First-principles data

1. MgZnO2 (space group Cm), +2.4% uniaxial strain along [010]: SevenNet-0 (machine-learned potential) energy relative to the unstrained cell 2.471 meV/atom, uniaxial stress, positive in tension 2.642 GPa
2. Ag2S (space group Cmcm), +2.4% biaxial strain in the (100) plane, other dimensions held: MACE-MPA-0 (machine-learned potential) (remark: doubtful: it relaxed to a cell whose proportions differ from the given one's by over 8%) energy relative to the unstrained cell 3.458 meV/atom, mean in-plane stress, positive in tension 0.998 GPa
3. GaN, (0001) in-plane biaxial strain of +2%: Tersoff (force field) energy relative to the unstrained cell 11.67 meV/atom, mean in-plane stress, positive in tension 8.015 GPa
4. HfO$_8$Si$_2$Zr (space group No. 119), (001) in-plane biaxial strain of -3%: LDA energy relative to the unstrained cell 27.52 meV/atom, mean in-plane stress, positive in tension -14.51 GPa
5. GeN$_4$Si$_2$ (space group No. 6), +1% biaxial strain in (100), no Poisson relaxation: PET-OMat-S (machine-learned potential) energy relative to the unstrained cell 3.433 meV/atom, mean in-plane stress, positive in tension 4.783 GPa
6. Cu$_2$SSe$_3$SnZn (space group No. 8), (001) in-plane biaxial strain of +2%: PBEsol energy relative to the unstrained cell 3.670 meV/atom, mean in-plane stress, positive in tension 1.375 GPa
7. HfO$_5$Sc$_2$ (space group No. 36), -1.2% [100] uniaxial strain: PBEsol energy relative to the unstrained cell 1.300 meV/atom, uniaxial stress, positive in tension -2.448 GPa
8. InN (space group F-43m), -4.5% biaxial strain in the (001) plane: PBE+D3 energy relative to the unstrained cell 29.75 meV/atom, mean in-plane stress, positive in tension -6.928 GPa
9. MgAgAs-type AuScSn, +3% [001] uniaxial strain: PBEsol energy relative to the unstrained cell 5.645 meV/atom, uniaxial stress, positive in tension 2.688 GPa
10. ordered Ge$_{1.5}$Si$_{1.5}$N$_4$ (space group No. 44), (001) in-plane biaxial strain of +2%: PET-OMat-S+D3(BJ) (machine-learned potential) energy relative to the unstrained cell 11.12 meV/atom, mean in-plane stress, positive in tension 9.313 GPa
11. GeSi$_2$ (space group No. 8), -1% [010] uniaxial strain: Tersoff (force field) energy relative to the unstrained cell 0.941 meV/atom, uniaxial stress, positive in tension -1.429 GPa
12. gamma-BrCu, -0.8% [110] uniaxial strain: PBEsol energy relative to the unstrained cell 0.177 meV/atom, uniaxial stress, positive in tension -0.295 GPa
13. BaCaTi2O6 (space group Fm-3m), biaxial ε_∥ = -2.4%, (001) plane: PBEsol energy relative to the unstrained cell 18.13 meV/atom, mean in-plane stress, positive in tension -10.26 GPa
14. tausonite (O$_3$SrTi), +1.5% biaxial strain in (001), no Poisson relaxation: PET-MAD-S 1.6 (machine-learned potential) energy relative to the unstrained cell 6.810 meV/atom, mean in-plane stress, positive in tension 5.884 GPa
15. Ni$_3$Rb$_2$S$_4$ (space group No. 69), -1.5% [010] uniaxial strain: PBEsol energy relative to the unstrained cell 0.972 meV/atom, uniaxial stress, positive in tension -0.933 GPa
16. CuPt-ordered GaAs$_{0.5}$Sb$_{0.5}$, (0001) in-plane biaxial strain of -2.25%: LDA energy relative to the unstrained cell 11.67 meV/atom, mean in-plane stress, positive in tension -3.457 GPa
17. CdO$_8$W$_2$Zn (space group No. 3), +2% [010] uniaxial strain: CHGNet 0.3.0 (machine-learned potential) energy relative to the unstrained cell 1.099 meV/atom, uniaxial stress, positive in tension 1.345 GPa
18. Al$_2$CuTi$_3$ (space group No. 10), sheared by +4.5% between the [001] and [010] axes: EAM (force field) energy relative to the unstrained cell 2.876 meV/atom, shear stress 1.226 GPa
19. NbO$_5$Ta (space group No. 25), sheared by +2.25% between the [100] and [001] axes: CHGNet 0.3.0+D3(BJ) (machine-learned potential) energy relative to the unstrained cell 0.805 meV/atom, shear stress 0.816 GPa
20. Mg3ZnO4 (space group Pmmm), -1% uniaxial strain along [100]: PET-MAD-S 1.6 (machine-learned potential) energy relative to the unstrained cell 0.906 meV/atom, uniaxial stress, positive in tension -3.100 GPa
21. CoFe$_7$ (space group No. 71), +1% biaxial strain in (001), no Poisson relaxation: MEAM (force field) energy relative to the unstrained cell 3.111 meV/atom, mean in-plane stress, positive in tension 4.154 GPa
22. O$_4$PbSr$_2$ (space group No. 55), +0.75% [100] uniaxial strain: PBEsol energy relative to the unstrained cell 0.340 meV/atom, uniaxial stress, positive in tension 1.076 GPa
23. AgCaO$_2$ (space group No. 67), +2.4% [001] uniaxial strain: MACE-MPA-0 (machine-learned potential) energy relative to the unstrained cell 2.404 meV/atom, uniaxial stress, positive in tension 2.300 GPa
24. ZrO2 (space group Pca21), -1% biaxial strain in the (001) plane: PET-OMAD-S (machine-learned potential) energy relative to the unstrained cell 3.138 meV/atom, mean in-plane stress, positive in tension -4.554 GPa
25. ordered Cd$_{0.5}$Hg$_{0.5}$Se (space group No. 115), (001) in-plane biaxial strain of -4.5%: PBE energy relative to the unstrained cell 16.46 meV/atom, mean in-plane stress, positive in tension -1.940 GPa
26. CdS$_3$Zn$_2$ (space group No. 119), (001) in-plane biaxial strain of -1%: Stillinger-Weber (force field) energy relative to the unstrained cell 1.578 meV/atom, mean in-plane stress, positive in tension -1.173 GPa
27. TiTa (space group Cmmm), -2.4% uniaxial strain along [100]: PET-OMAD-S (machine-learned potential) energy relative to the unstrained cell 1.073 meV/atom, uniaxial stress, positive in tension -0.765 GPa
28. HgSeTeZn (space group No. 160), -3% [0001] uniaxial strain: PW91 energy relative to the unstrained cell 5.532 meV/atom, uniaxial stress, positive in tension -2.070 GPa
29. Co$_4$Fe$_5$Pd (space group No. 83), -1.6% [110] uniaxial strain: PBEsol (remark: doubtful) energy relative to the unstrained cell -1.431 meV/atom
30. GeMgO$_4$Zn (space group No. 74), +2% [100] uniaxial strain: MACE-MPA-0 (machine-learned potential) energy relative to the unstrained cell 2.594 meV/atom, uniaxial stress, positive in tension 3.750 GPa
31. zinc-blende FeN (space group F-43m), +1.6% uniaxial strain along [110]: PET-OMat-S (machine-learned potential) energy relative to the unstrained cell 1.160 meV/atom, uniaxial stress, positive in tension 2.664 GPa
32. Mg2ZnO3 (space group Immm), -2.4% biaxial strain in the (010) plane, other dimensions held: PET-OMAD-S (machine-learned potential) energy relative to the unstrained cell 15.06 meV/atom, mean in-plane stress, positive in tension -11.16 GPa